r2SCAN meta-GGA gives TiHf2S4 [C2/m] a Bader partial charge averaged over Hf sites of 1.92 e, a Bader partial charge averaged over Ti sites of 1.49 e and a Bader partial charge averaged over S sites of -1.33 e. r2SCAN meta-GGA gives Fe6Sn23 [Fm-3m] a Bader partial charge averaged over Fe sites of -0.08 e and a Bader partial charge averaged over Sn sites of 0.02 e. r2SCAN meta-GGA predicts that Mg4VPt5 [P4/mmm] has a Bader partial charge averaged over Mg sites of 1.62 e, a Bader partial charge averaged over V sites of 1.25 e and a Bader partial charge averaged over Pt sites of -1.54 e. r2SCAN meta-GGA gives SrRhPtGa2 [I-4m2] a Bader partial charge averaged over Sr sites of 1.41 e, a Bader partial charge averaged over Rh sites of -0.63 e, a Bader partial charge averaged over Pt sites of -1.09 e and a Bader partial charge averaged over Ga sites of 0.16 e. r2SCAN meta-GGA predicts that NbNi12Sb3 [P4/mmm] has a Bader partial charge averaged over Nb sites of 1.28 e, a Bader partial charge averaged over Ni sites of -0.17 e and a Bader partial charge averaged over Sb sites of 0.26 e. r2SCAN meta-GGA predicts that Al3Zr5S [P63/mcm] has a Bader partial charge averaged over Zr sites of 1.12 e, a Bader partial charge averaged over Al sites of -1.35 e and a Bader partial charge averaged over S sites of -1.52 e. r2SCAN+rVV10 gives KAg2Cl3 [Cmcm] a Bader partial charge averaged over K sites of 0.85 e, a Bader partial charge averaged over Ag sites of 0.58 e and a Bader partial charge averaged over Cl sites of -0.67 e. r2SCAN+rVV10 predicts that C5H6O4S3 [C2/c] has a Bader partial charge averaged over C sites of 0.49 e, a Bader partial charge averaged over H sites of 0.30 e, a Bader partial charge averaged over O sites of -1.25 e and a Bader partial charge averaged over S sites of 0.24 e. r2SCAN meta-GGA gives AlCo5Sc2B2 [P4/mbm] a Bader partial charge averaged over Sc sites of 1.54 e, a Bader partial charge averaged over Co sites of -0.72 e, a Bader partial charge averaged over Al sites of 1.65 e and a Bader partial charge averaged over B sites of -0.55 e. r2SCAN+rVV10 gives UTlRb2Te4 [P2/m] a Bader partial charge averaged over Rb sites of 0.78 e, a Bader partial charge averaged over Tl sites of 0.47 e, a Bader partial charge averaged over U sites of 1.78 e and a Bader partial charge averaged over Te sites of -0.95 e. r2SCAN meta-GGA gives Sn3Na2F8 [P1] a Bader partial charge averaged over Na sites of 0.91 e, a Bader partial charge averaged over Sn sites of 1.56 e and a Bader partial charge averaged over F sites of -0.81 e. r2SCAN meta-GGA predicts that Al2ScB28 [P1] has a Bader partial charge averaged over Sc sites of 1.75 e, a Bader partial charge averaged over Al sites of 2.22 e and a Bader partial charge averaged over B sites of -0.22 e. r2SCAN meta-GGA predicts that Mg2ZnN2 [I4/mmm] has a Bader partial charge averaged over Mg sites of 1.70 e, a Bader partial charge averaged over Zn sites of 0.68 e and a Bader partial charge averaged over N sites of -2.04 e. r2SCAN meta-GGA gives Ti4FeRh5 [P4/mmm] a Bader partial charge averaged over Ti sites of 1.48 e, a Bader partial charge averaged over Fe sites of 0.46 e and a Bader partial charge averaged over Rh sites of -1.27 e. r2SCAN meta-GGA gives RuTiCa2O6 [P21/c] a Bader partial charge averaged over Ca sites of 1.61 e, a Bader partial charge averaged over Ti sites of 2.29 e, a Bader partial charge averaged over Ru sites of 1.88 e and a Bader partial charge averaged over O sites of -1.23 e. r2SCAN meta-GGA gives In3O3N [Ima2] a Bader partial charge averaged over In sites of 1.82 e, a Bader partial charge averaged over O sites of -1.31 e and a Bader partial charge averaged over N sites of -1.55 e.